DFT results

We ran r2SCAN on As-site Si (Si_As) in FrRb₂Ag₃As₂ (R3̄m) (1 of 8 replaced) and found that its lattice parameter along the a axis is 6.280 Å, its ⟨d_NN⟩ (dopant site, 3-fold coordination) is 2.505 Å and its relative variation of the volume per atom is 0.475 %.